First-principles data

| crystal | symmetry | functional | bulk modulus [GPa] | observed |
|---|---|---|---|---|
| ZrSiO | P4/nmm, No. 129 | r²SCAN | 184 | - |
| ZrNb3Zn | P4mm | PBEsol | 149 | - |
| Mg3Hf2N4 | R-3m | PBEsol | 144 | - |
| LiNi2P2 | I4/mmm, No. 139 | r²SCAN | 132 | - |
| iron germanium sulfide (Fe2GeS4) | Pnma, No. 62 | r²SCAN | 67 | - |
| α-manganese sulfide | - | r²SCAN | 84 | bulk modulus = 81 GPa (alabandite, isothermal, static compression) |
| LaDyTi2O5S2 | I4mm | r²SCAN | 136 | - |
| ordered W0.75Mo0.25Te2 | P63/mmc, No. 194 | r2SCAN+rVV10 | 40 | - |